DFT results

rev-vdW-DF2//r2SCAN+rVV10 gives MoO2Cl2 adsorbed on a full inhibitor layer of ethanethiol (bound by EtSH → C2H5S* + ½ H2; 5.0 per nm²) on clean TiN(100) (1.78 nm² cell) (remark: not checked against measurements) a molecular adsorption energy (negative if bound) of -0.24 eV.
rev-vdW-DF2//r2SCAN+rVV10 gives MoOCl4 adsorbed on a full inhibitor layer of acetic acid (bound by AcOH → C2H3O* + O* + ½ H2; 3.9 per nm²) on bare Mo(110) slab (1.54 nm² cell) (remark: not checked against measurements) a molecular adsorption energy (negative if bound) of -1.60 eV.
r2SCAN+rVV10 predicts that acetylacetone (enol) adsorbed on AlN(0001), with NH2 on three in four of the top Al atoms and NH3 on the rest (1.00 nm² cell) (remark: not checked against measurements; the polar slab has an unscreened field) has a molecular adsorption energy (negative if bound) of -0.62 eV.
r2SCAN+rVV10 predicts that HfI4 adsorbed on a full inhibitor layer of (dimethylamino)trimethylsilane (bound by SiMe3(NMe2) → SiC5H14N* + ½ H2; 1.9 per nm²) on bare Ru(0001) slab (1.57 nm² cell) (remark: not checked against measurements) has a molecular adsorption energy (negative if bound) of -0.43 eV.
r2SCAN+rVV10 gives hexafluoroacetylacetone (enol) adsorbed on OH-terminated amorphous SiO2 (4.1 OH nm⁻²) (1.45 nm² cell) (remark: not checked against measurements; one patch of a glass that a learned potential made; the slab has a lower form) a molecular adsorption energy (negative if bound) of -0.92 eV.
r2SCAN+rVV10 gives HfCl4 adsorbed on a full inhibitor layer of benzotriazole (bound by benzotriazole → C6H5N3*; 2.0 per nm²), less one molecule per cell, on bare W(110) slab (1.48 nm² cell) (remark: not checked against measurements) a molecular adsorption energy (negative if bound) of -3.23 eV.
ωB97M-V//r2SCAN+rVV10 predicts that tetrakis(ethylmethylamido)hafnium adsorbed on a full inhibitor layer of acetic acid (bound by AcOH + OH* → C2H3O2* + H2O; 6.7 per nm²), less one molecule per cell, on OH-terminated amorphous HfO2 (6.7 OH nm⁻²) (1.19 nm² cell) (remark: not checked against measurements; crowded by its periodic images; one patch of a glass that a learned potential made) has a molecular adsorption energy (negative if bound) of -1.13 eV.
r2SCAN+rVV10 predicts that tricarbonyl(trimethylenemethane)ruthenium adsorbed on a full inhibitor layer of HCOOH (bound by HCOOH + NH2* → CHO2* + NH3; 4.3 per nm²) on amorphous Si3N4 surface with 4.3 NH2 nm⁻² and 4.3 NH nm⁻² (1.16 nm² cell) (remark: not checked against measurements; one patch of a glass that a learned potential made; the slab has a lower form) has a molecular adsorption energy (negative if bound) of -0.63 eV.
RPBE//r2SCAN+rVV10 predicts that acetylacetone (enol) adsorbed on bare Pt(111) slab (1.07 nm² cell) (remark: not checked against measurements; its electronic state is in doubt) has a molecular adsorption energy (negative if bound) of 0.56 eV.
optB88-vdW//r2SCAN+rVV10 gives H2 adsorbed on Cu2O(100) with 5.6 bridging OH per nm² (a model of copper's native oxide), carrying the product of Ru(tmm)(CO)3 → Ru(tmm)(CO)2* + CO (1.43 nm² cell) (remark: not checked against measurements; the precursor's own reaction is doubtful) a molecular adsorption energy (negative if bound) of -0.11 eV.
optB88-vdW//r2SCAN+rVV10 gives H2 adsorbed on a full inhibitor layer of benzenethiol (bound by PhSH + OH* → C6H5S* + H2O; 2.7 per nm²) on amorphous Al2O3 with 7.2 OH per nm² (1.11 nm² cell) (remark: r2SCAN+rVV10 missed its lab check on layers' densities and losses; includes a surface proton's move; one patch of a glass that a learned potential made; the reference surface relaxed to a lower form; the slab has a lower form) a molecular adsorption energy (negative if bound) of -0.10 eV.
optB88-vdW//r2SCAN+rVV10 gives methoxo(methyl)bis(methylcyclopentadienyl)hafnium adsorbed on a full inhibitor layer of aniline (bound by aniline → C6H6N* + ½ H2; 5.4 per nm²), less one molecule per cell, on bare Cu(111) slab (1.48 nm² cell) (remark: not checked against measurements) a molecular adsorption energy (negative if bound) of -0.84 eV.